Calculated properties

* SrPtAs2O8 (C2/m): DFT-r2SCAN harmonic mean of the directional hole effective masses 2.539 mₑ
* AgAlSeTe (Cc): mBEEF harmonic mean of the directional hole effective masses 0.430 mₑ
* CdBe₃Se₃Te (R3m): PBEsol+U harmonic mean of the directional hole effective masses 0.388 mₑ
* CuSc3P2Te2 (P-4m2): TASK harmonic mean of the directional hole effective masses 1.313 mₑ